Task: estimate the r²SCAN with HSE06 band edges result for Li on Ca's site in CaB4O7 (Pmn21) (in the growth that favours it most) (remark: further charges may be stable).
Answer: E_form at the VBM (q = +1) 2.56 eV, E_form at the VBM (q = 0) 1.73 eV and E_form at the VBM (q = -1) 3.39 eV

Task: estimate the r²SCAN with HSE06 band edges result for lithium at the strontium position in triclinic Sr₂B₅O₉(OH)·H₂O (P1) (site 1a at 0.0 0.81 0.48, in the growth that favours it most) (remark: further charges may be stable).
Answer: E_form at the VBM (q = 0) 1.43 eV and E_form at the VBM (q = -1) 3.68 eV

Task: estimate the r²SCAN+rVV10 with HSE06 band edges result for a tellurium vacancy in rhombohedral ordered ZnTe₀.₂₅Se₀.₇₅ (R3m) (in the growth that favours it most).
Answer: E_form at the VBM (q = +2) 1.02 eV, E_form at the VBM (q = +1) 1.66 eV, E_form at the VBM (q = 0) 1.22 eV, E_form at the VBM (q = -1) 2.69 eV and E_form at the VBM (q = -2) 3.84 eV

Task: estimate the r²SCAN+rVV10 with HSE06 band edges result for a tellurium-on-sulfur antisite in monoclinic Ga₂TeS₂ (Cc) (site 4a at 0.03 0.41 0.11, in the growth that favours it most).
Answer: E_form at the VBM (q = +1) 0.07 eV, E_form at the VBM (q = 0) 0.09 eV, E_form at the VBM (q = -1) 2.88 eV and E_form at the VBM (q = -2) 5.07 eV

Task: estimate the r²SCAN with HSE06 band edges result for thulium at the copper position in chalcopyrite CuGaS₂ (I-42d) (in the growth that favours it most) (remark: further charges may be stable).
Answer: E_form at the VBM (q = +2) 0.58 eV, E_form at the VBM (q = +1) 2.30 eV and E_form at the VBM (q = 0) 3.71 eV

Q: What does r²SCAN with HSE06 band edges give for fluorine at the oxygen position in triclinic Bi₄O₇ (P-1) (site 2i at 0.29 0.05 0.44, in equilibrium with the phases into which the crystal would decompose)?
A: The E_form at the VBM (q = +1) is -0.84 eV.

Task: estimate the r²SCAN+rVV10 with HSE06 band edges result for carbon at the phosphorus position in tetragonal K₂Mg₂AsP (P4mm) (in the growth that favours it most).
Answer: E_form at the VBM (q = +1) 2.14 eV, E_form at the VBM (q = 0) 2.35 eV and E_form at the VBM (q = -1) 3.55 eV

Task: estimate the r²SCAN with HSE06 band edges result for F on Se's site in wurtzite ZnSe (P63mc) (in the growth that favours it most).
Answer: E_form at the VBM (q = +1) -0.02 eV, E_form at the VBM (q = 0) 2.28 eV and E_form at the VBM (q = -1) 3.80 eV

Q: What does r²SCAN+rVV10 with HSE06 band edges give for the hydrogen interstitial in tetragonal CsLiHgTe₂ (I-4m2) (in the growth that favours it most)?
A: The E_form at the VBM (q = +1) is 0.80 eV and the E_form at the VBM (q = -1) is 3.43 eV.

Task: estimate the r²SCAN with HSE06 band edges result for In on Ag's site in AgInW2O8 (P2/c) (in the growth that favours it most) (remark: further charges may be stable).
Answer: E_form at the VBM (q = +2) -2.80 eV, E_form at the VBM (q = +1) -0.24 eV and E_form at the VBM (q = 0) 2.29 eV

Q: What does r²SCAN+rVV10 with HSE06 band edges give for Tb vacancy in Tb2SiCl2 (P-3m1) (in the growth that favours it most)?
A: The E_form at the VBM (q = +3) is 3.47 eV, the E_form at the VBM (q = +2) is 3.50 eV, the E_form at the VBM (q = +1) is 3.66 eV and the E_form at the VBM (q = 0) is 3.84 eV.

Q: What does r²SCAN with HSE06 band edges give for C on As's site in cubic BAs (F-43m) (in the growth that favours it most)?
A: The E_form at the VBM (q = 0) is 2.36 eV and the E_form at the VBM (q = -1) is 2.44 eV.

Task: estimate the r²SCAN with HSE06 band edges result for fluorine at the oxygen position in rhombohedral B₆O (R-3m) (in the growth that favours it most).
Answer: E_form at the VBM (q = +1) 0.51 eV, E_form at the VBM (q = 0) 2.91 eV and E_form at the VBM (q = -1) 5.64 eV

Task: estimate the r²SCAN with HSE06 band edges result for a magnesium vacancy in orthorhombic MgSiAsP (I2₁2₁2₁) (in the growth that favours it most) (remark: further charges may be stable).
Answer: E_form at the VBM (q = +2) 2.18 eV, E_form at the VBM (q = +1) 2.35 eV, E_form at the VBM (q = 0) 2.76 eV, E_form at the VBM (q = -1) 3.39 eV and E_form at the VBM (q = -2) 4.09 eV

Q: What does r²SCAN with HSE06 band edges give for nitrogen at the selenium position in monoclinic Cu₂Ga₂SeS₃ (C2) (in the growth that favours it most)?
A: The E_form at the VBM (q = 0) is 2.63 eV and the E_form at the VBM (q = -1) is 2.71 eV.

Task: estimate the r²SCAN with HSE06 band edges result for an oxygen vacancy in monoclinic Tm₄O₄(BO₃)Cl (P2₁/c) (site 4e at 0.08 0.62 0.59, in the growth that favours it most) (remark: further charges may be stable).
Answer: E_form at the VBM (q = +2) -5.94 eV, E_form at the VBM (q = +1) -1.96 eV, E_form at the VBM (q = 0) 2.59 eV and E_form at the VBM (q = -1) 8.35 eV